- Mo2O3 in Pbcn: Boltzmann equation in r2SCAN+U (remark: without scattering by spins) lattice thermal conductivity anisotropy κ_max/κ_min at room temperature (r2SCAN+U, BTE) 1.15, r2SCAN+U BTE phonon thermal conductivity κph in the direction of poorest heat conduction at room temperature 23.45 W/m-K, κl,avg at room temperature from r²SCAN+U 24.7 W/m-K
- ScMoO2 in C2/c: Boltzmann equation in r2SCAN+U (remark: without scattering by spins) lattice thermal conductivity anisotropy κ_max/κ_min at room temperature (r2SCAN+U, BTE) 1.38, r2SCAN+U BTE phonon thermal conductivity κph in the direction of poorest heat conduction at room temperature 20.27 W/m-K, κl,avg at room temperature from r²SCAN+U 23.16 W/m-K
- ZnNi4O5 in C2/m: Boltzmann equation in r2SCAN+U (remark: without scattering by spins) lattice thermal conductivity anisotropy κ_max/κ_min at room temperature (r2SCAN+U, BTE) 1.50, r2SCAN+U BTE phonon thermal conductivity κph in the direction of poorest heat conduction at room temperature 15.21 W/m-K, κl,avg at room temperature from r²SCAN+U 19.3 W/m-K
- Bi2CuO4 in P4/ncc: Boltzmann equation in r2SCAN+U (remark: without scattering by spins) lattice thermal conductivity anisotropy κ_max/κ_min at room temperature (r2SCAN+U, BTE) 1.23, r2SCAN+U BTE phonon thermal conductivity κph in the direction of poorest heat conduction at room temperature 4.64 W/m-K, κl,avg at room temperature from r²SCAN+U 4.99 W/m-K
- Zn2NiSeO6 in C2/c: Boltzmann equation in r2SCAN+U (remark: without scattering by spins) lattice thermal conductivity anisotropy κ_max/κ_min at room temperature (r2SCAN+U, BTE) 1.51, r2SCAN+U BTE phonon thermal conductivity κph in the direction of poorest heat conduction at room temperature 8.82 W/m-K, κl,avg at room temperature from r²SCAN+U 11.4 W/m-K
- perovskite YTiO3: Boltzmann equation in r2SCAN+U (remark: without scattering by spins) lattice thermal conductivity anisotropy κ_max/κ_min at room temperature (r2SCAN+U, BTE) 1.09, r2SCAN+U BTE phonon thermal conductivity κph in the direction of poorest heat conduction at room temperature 5.83 W/m-K, κl,avg at room temperature from r²SCAN+U 6.03 W/m-K
- K2Cu3(SeO3)4 in P-1: Boltzmann equation in r2SCAN+U (remark: without scattering by spins) lattice thermal conductivity anisotropy κ_max/κ_min at room temperature (r2SCAN+U, BTE) 3.34, r2SCAN+U BTE phonon thermal conductivity κph in the direction of poorest heat conduction at room temperature 0.76 W/m-K, κl,avg at room temperature from r²SCAN+U 1.40 W/m-K
- CoFe3(PO4)4 in Pm: Boltzmann equation in r2SCAN+U (remark: without scattering by spins) lattice thermal conductivity anisotropy κ_max/κ_min at room temperature (r2SCAN+U, BTE) 1.02, r2SCAN+U BTE phonon thermal conductivity κph in the direction of poorest heat conduction at room temperature 6.77 W/m-K, r2SCAN+U BTE lattice thermal conductivity κ_lat at room temperature, averaged over x, y and z 6.84 W/m-K